## amorphous InGaZnO4 with a low mass density of 5.24 g cm⁻³, Ga atom (bonded to 4 O; 3.97 Å from the defect) at interstitial H (charge -1; as a hydroxyl; nearest metals Zn at 2.5 Å, In at 2.5 Å, In at 2.6 Å, Zn at 2.6 Å and In at 3.6 Å)
r2SCAN meta-GGA results
remark: not checked against measurements; a learned potential made the glass; metals trap two of the electrons, and in HSE06 such forms are almost never as stable as charge +1; includes a lasting rearrangement of the glass; without the cell's charged background, about 0.2 eV higher per unit of positive charge; with the core hole its sign may differ
initial-state Ga 1s core-level binding energy shift relative to the Ga average in the defect-free film: -0.32 eV
Ga 1s binding energy shift in the initial-state approximation, relative to the same atom without the defect: 0.14 eV